Computed values

| Crystal | Case | Theory | Remark | Stable charge state at the VBM of amorphous HfO2 [e] | Stable charge state with the Fermi level at the conduction band minimum of a-HfO2 [e] |
|---|---|---|---|---|---|
| oxygen vacancy with incorporated fluorine near the interface between amorphous HfO2 and the amorphous SiO2 beneath it | d_int = 5.5 Å (in a-SiO2, from interface #1) | DFT-r2SCAN | one site in one model; shallow levels aren't counted | 1 | -1 |